Calculations on Au4InSnSb2 (I4/mmm) with r²SCAN yield a real relative permittivity (n² − k²) at 633 nm of -26 and an imaginary part of the dielectric constant at a wavelength of 633 nm of 28.

With r²SCAN, we obtain for CaScSe2 (P4/nmm, #129) a real relative permittivity (n² − k²) at 633 nm of 1.3 and an imaginary part of the dielectric constant at a wavelength of 633 nm of 1.2.

With r²SCAN, we obtain for Fe3Co2 (I4/mmm) a real relative permittivity (n² − k²) at 633 nm of -1.9 and an imaginary part of the dielectric constant at a wavelength of 633 nm of 17.

Calculations on Y2InSn3 (Cmmm, #65) with r²SCAN yield a real relative permittivity (n² − k²) at 633 nm of -5.0 and an imaginary part of the dielectric constant at a wavelength of 633 nm of 18.

Calculations on Pd4GeSe8 (R-3m, #166) with r²SCAN yield a real relative permittivity (n² − k²) at 633 nm of -3.8 and an imaginary part of the dielectric constant at a wavelength of 633 nm of 23.

Calculations on Y2Cu2Au (C2/m, #12) with r²SCAN yield a real relative permittivity (n² − k²) at 633 nm of -9.8 and an imaginary part of the dielectric constant at a wavelength of 633 nm of 12.

With r²SCAN, we obtain for Mg5AgIn (P4/mmm, #123) a real relative permittivity (n² − k²) at 633 nm of -27 and an imaginary part of the dielectric constant at a wavelength of 633 nm of 16.

Calculations on Fe7Ir (I4/mmm, #139) with r²SCAN yield a real relative permittivity (n² − k²) at 633 nm of -3.4 and an imaginary part of the dielectric constant at a wavelength of 633 nm of 22.

Calculations on LaMgNiCd (Cmc2_1, #36) with r²SCAN yield a real relative permittivity (n² − k²) at 633 nm of 1.5 and an imaginary part of the dielectric constant at a wavelength of 633 nm of 27.

Calculations on La2Zn5Si (Cmcm, #63) with r²SCAN yield a real relative permittivity (n² − k²) at 633 nm of -0.14 and an imaginary part of the dielectric constant at a wavelength of 633 nm of 23.

With r²SCAN, we obtain for Sr2Ni2Zn3 (C2/m, #12) a real relative permittivity (n² − k²) at 633 nm of -5.2 and an imaginary part of the dielectric constant at a wavelength of 633 nm of 13.

With r²SCAN, we obtain for YbAgSb (Pnma, #62) a real relative permittivity (n² − k²) at 633 nm of 16 and an imaginary part of the dielectric constant at a wavelength of 633 nm of 9.9.

With r²SCAN, we obtain for Zr2Pt2Zn15 (R-3m, #166) a real relative permittivity (n² − k²) at 633 nm of -3.5 and an imaginary part of the dielectric constant at a wavelength of 633 nm of 17.

Calculations on Zr7Ta (Fm-3m, #225) with r²SCAN yield a real relative permittivity (n² − k²) at 633 nm of -6.5 and an imaginary part of the dielectric constant at a wavelength of 633 nm of 18.

Calculations on Ca3Ag7Ga4 (C2/m) with r²SCAN yield a real relative permittivity (n² − k²) at 633 nm of -14 and an imaginary part of the dielectric constant at a wavelength of 633 nm of 16.

Calculations on Sc3PtIn3Ge2 (P-62m, #189) with r²SCAN yield a real relative permittivity (n² − k²) at 633 nm of 12 and an imaginary part of the dielectric constant at a wavelength of 633 nm of 23.